{"formula": "amorphous phase of In-Ga-Zn-O with 2:3:1 cation stoichiometry", "case": "O atom (bonded to 1 In, 1 Ga and 2 Zn at 1.84 to 2.19 Å), quenched sample no. 7, free of defects", "xc": "r2SCAN with semicore states", "remark": "such values missed their lab check; a learned potential made the glass", "C_Q(¹⁷O) [MHz]": -4.90}
{"formula": "amorphous InGaO_x (In/Ga = 2/1)", "case": "O atom (bonded to 1 In and 2 Ga; 3.36 Å from the defect) at an O vacancy holding one H (charge -1; as H on metal; the missing O was bonded to 1 In and 2 Ga; nearest metals Ga at 1.7 Å, Ga at 1.9 Å, In at 1.9 Å, In at 3.2 Å and In at 3.3 Å)", "xc": "LAK on r2SCAN geometries", "remark": "such values missed their lab check; a learned potential made the glass; it may ionize in a larger cell; metals trap two of the electrons, and in HSE06 such forms are almost never as stable as charge +1", "C_Q(¹⁷O) [MHz]": 5.06}